formula; space group; system; method; remark; mean Fermi velocity [×10⁵ m/s]
orthorhombic SrIrIn2; Cmcm, #63; after r2SCAN structural relaxation, unit cell with a < c < b; HSE06; -; 7.15
NiAs-type CuSn; -; after r2SCAN structural relaxation; LAK; -; 12.9
La3HfSb5; P63/mcm; r2SCAN structure; PBEsol; without dispersion, so weakly bound layers or chains may lie too far apart; 6.82
cubic ZrNi4Zn; F-43m, #216; after r2SCAN structural relaxation; r2SCAN; -; 2.89
cubic LiAg2Ge; Fm-3m, #225; after r2SCAN structural relaxation; HSE06; -; 12.3
orthorhombic Ba2MgIr4Ge4; Cmcm, #63; r2SCAN-relaxed structure, b < a < c; r2SCAN; -; 3.40
tetragonal Y2Pd2In; P4/mbm, #127; after r2SCAN structural relaxation; r2SCAN with spin–orbit coupling; -; 4.90
YAu2; I4/mmm; r2SCAN structure; PBEsol; -; 7.45
Hf2Pt3; I4/mmm; r2SCAN structure; PBEsol; the lattice has imaginary phonons at 295 K in one or more functionals; 6.10
rhombohedral PtTe; R-3m, #166; after r2SCAN structural relaxation; HSE06; without dispersion, so weakly bound layers or chains may lie too far apart; 9.75
hexagonal Lu8Te; P-62m, #189; after r2SCAN structural relaxation; LAK; -; 3.51
tetragonal YIr4B4; P42/n, #86; after r2SCAN structural relaxation; r2SCAN; -; 3.72
CaGa2Al2; I4/mmm; r2SCAN structure; r2SCAN; -; 8.11
orthorhombic CaPtCd; Pnma, #62; r2SCAN-relaxed structure, b < a < c; r2SCAN with spin–orbit coupling; -; 6.61
hexagonal BaZnSn; P63/mmc, #194; after r2SCAN structural relaxation; LAK; -; 4.84
monoclinic niobium triselenide; P21/m, #11; r2SCAN-relaxed structure, b < a < c; r2SCAN; without dispersion, so weakly bound layers or chains may lie too far apart; 4.04
Li2AuTl; F-43m; r2SCAN structure; r2SCAN with spin–orbit coupling; the lattice has imaginary phonons at 295 K in one or more functionals; 10.6
pyrite-type rhodium ditelluride; -; after r2SCAN structural relaxation; r2SCAN; -; 4.87
TaNi2; I4/mmm; r2SCAN structure; r2SCAN with spin–orbit coupling; the lattice has imaginary phonons at 295 K in one or more functionals; 4.86
tetragonal AuTl2; I4/mcm, #140; after r2SCAN structural relaxation; LAK; -; 9.35
Ba7Al13; P-3m1; r2SCAN structure; r2SCAN with spin–orbit coupling; -; 5.78
monoclinic Pd7Ga3; C2/m, #12; structure optimized with r2SCAN, axes chosen so that a > c > b; HSE06; -; 7.10
tetragonal WNi4; I4/m, #87; after r2SCAN structural relaxation; r2SCAN; -; 2.69
tetragonal ZrCuSi2; P4/nmm, #129; after r2SCAN structural relaxation; r2SCAN; -; 5.85
hexagonal Ba5Al5Pb; P-6m2, #187; after r2SCAN structural relaxation; LAK; -; 5.18
hexagonal Hf5ZnSb3; P63/mcm, #193; after r2SCAN structural relaxation; HSE06; -; 4.61
cubic LuPb3; Pm-3m, #221; after r2SCAN structural relaxation; r2SCAN; -; 10.2
hexagonal BaPdAs; P-6m2, #187; after r2SCAN structural relaxation; LAK; without dispersion, so weakly bound layers or chains may lie too far apart; 7.22
Ca3TlN; Pm-3m; r2SCAN structure; r2SCAN; -; 5.02
orthorhombic YRhB4; Pbam, #55; after r2SCAN structural relaxation, unit cell with c < a < b; LAK; -; 4.05
orthorhombic Li2BaSi; Pmmn, #59; after r2SCAN structural relaxation, unit cell with a < c < b; HSE06; its Fermi surface is small, so slight doping could change this greatly; 2.50
C14 MoBe2; P63/mmc, #194; after r2SCAN structural relaxation; r2SCAN with spin–orbit coupling; -; 4.40